| Formula | Symmetry | System | Method | Remark | Result |
|---|---|---|---|---|---|
| trigonal SnAuNiSb(11-20) | P3m1 | 8.2-Å-thick slab | DFT (r2SCAN) | - | D(E) averaged from about 0.2 eV below to about 0.2 eV above EF 0.578 states/eV per atom |
| HfPt2Cu | I4/mmm | (100) surface, 4.0 Å film | DFT-PBEsol | doubtful | D(E) averaged from about 0.2 eV below to about 0.2 eV above EF 0.768 states/eV per atom |
| tetragonal Co4Rh | I4/mmm | - | hybrid DFT (HSE06) | - | D(E) averaged from about 0.2 eV below to about 0.2 eV above EF 0.420 states/eV per atom; DOS spin polarization near EF -44.41 %; maximum spin magnetic moment on a single atom 2.120 μ_B |
| tetragonal GaNb(001) | I41/amd | 19.7-Å-thick slab | DFT (LDA) | - | D(E) averaged from about 0.2 eV below to about 0.2 eV above EF 0.562 states/eV per atom |
| hexagonal Al3PdRh2Hf3(10-10) | P-62m | 18.5-Å-thick slab | DFT-PBEsol | - | D(E) averaged from about 0.2 eV below to about 0.2 eV above EF 0.660 states/eV per atom |
| orthorhombic W2TaTi | Imm2 | - | DFT-PBEsol | - | D(E) averaged from about 0.2 eV below to about 0.2 eV above EF 0.899 states/eV per atom; mean Fermi velocity ⟨vF⟩ 4.282 10⁵ m/s |
| rhombohedral CrSb3S8 | R-3m | two-dimensional crystal, 1-layer-thick film | vdW-DF-C09 | - | D(E) averaged from about 0.2 eV below to about 0.2 eV above EF 0.368 states/eV per atom; DOS spin polarization near EF -22.34 %; maximum spin magnetic moment on a single atom 1.762 μ_B |
| CoAl3 | P42/mnm | (100) surface, 9.3 Å film | hybrid DFT (HSE06) | - | D(E) averaged from about 0.2 eV below to about 0.2 eV above EF 0.364 states/eV per atom |
| Nb4VGa3 | I4/mcm | (101) surface, 11.1 Å film | BEEF-vdW | - | D(E) averaged from about 0.2 eV below to about 0.2 eV above EF 0.909 states/eV per atom |
| hexagonal Rh3V | P63/mmc | - | vdW-DF-cx | - | D(E) averaged from about 0.2 eV below to about 0.2 eV above EF 0.649 states/eV per atom |
| V2Al3 | P4/m | (100) surface, 9.0 Å film | optB86b-vdW | - | D(E) averaged from about 0.2 eV below to about 0.2 eV above EF 0.793 states/eV per atom |
| Ba2GaSe | Cmcm | (001) surface, 4.5 Å film | DFT-PBEsol | - | D(E) averaged from about 0.2 eV below to about 0.2 eV above EF 0.517 states/eV per atom |
| monoclinic W4Nb(110) | C2/m | 12.7-Å-thick slab | SCAN+rVV10 | - | D(E) averaged from about 0.2 eV below to about 0.2 eV above EF 0.619 states/eV per atom |
| monoclinic NiFeSe4(010) | P21/c | 11.6-Å-thick slab | BEEF-vdW | - | D(E) averaged from about 0.2 eV below to about 0.2 eV above EF 0.614 states/eV per atom; maximum spin magnetic moment on a single atom 0.002 μ_B |
| trigonal dicobalt nitride (Co2N) | P-31m | (11-20) surface, 4.6-Å-thick slab | DFT-PBEsol | - | D(E) averaged from about 0.2 eV below to about 0.2 eV above EF 1.323 states/eV per atom; DOS spin polarization near EF -44.54 %; maximum spin magnetic moment on a single atom 0.954 μ_B |
| tetragonal Al2Rh3Mo(110) | P4/mmm | 8.1-Å-thick slab | vdW-DF-cx | - | D(E) averaged from about 0.2 eV below to about 0.2 eV above EF 0.646 states/eV per atom |
| tetragonal Au2Sr4N(001) | I4/mmm | 15.7-Å-thick slab | DFT-PBEsol | doubtful | D(E) averaged from about 0.2 eV below to about 0.2 eV above EF 0.505 states/eV per atom |
| TaMo2 | P4/mmm | - | vdW-DF3-opt1 | - | D(E) averaged from about 0.2 eV below to about 0.2 eV above EF 0.481 states/eV per atom |
| orthorhombic CuAuBa2(010) | Amm2 | 9.1-Å-thick slab | HSE03 | doubtful | D(E) averaged from about 0.2 eV below to about 0.2 eV above EF 0.785 states/eV per atom |
| tetragonal Au2Zr(110) | I4/mmm | 10.0-Å-thick slab | DFT (r2SCAN) | - | D(E) averaged from about 0.2 eV below to about 0.2 eV above EF 0.433 states/eV per atom |
| hexagonal CaBSi(11-20) | P-6m2 | 10.6-Å-thick slab | DFT (LDA) | - | D(E) averaged from about 0.2 eV below to about 0.2 eV above EF 0.436 states/eV per atom |
| tetragonal SnAu3Pd4(100) | I4/mmm | 6.3-Å-thick slab | r²SCAN+D3(BJ) | - | D(E) averaged from about 0.2 eV below to about 0.2 eV above EF 0.324 states/eV per atom |
| tetragonal dichromium boride | - | - | PBEsol+SOC | - | D(E) averaged from about 0.2 eV below to about 0.2 eV above EF 0.898 states/eV per atom |
| Co3Pd | I4/mmm | - | r²SCAN+rVV10 | - | D(E) averaged from about 0.2 eV below to about 0.2 eV above EF 0.681 states/eV per atom; mean Fermi velocity ⟨vF⟩ 4.227 10⁵ m/s; DOS spin polarization near EF -62.76 %; maximum spin magnetic moment on a single atom 2.077 μ_B |